{"formula": "clean m-HfO2(-111)", "case": "surface Hf atom (bonded to 6 O, and to N of the adsorbate; 0.8 Å below the adsorbate-free surface's top heavy atom) beside intact adsorbed SiMe2(NMe2)2, surface coverage 0.76 nm⁻²", "xc": "PBEsol ΔSCF on r²SCAN+rVV10 geometries", "remark": "its lab check passed, but had no case like this; its calibration, in a metal, may not carry over; at best metastable, as a reacted form is lower; less sure for a transition metal in a compound", "Hf 4f7/2 BE (vs. E_vac of the adsorbate-free surface, one-point calibration to experiment) [eV]": 21.12}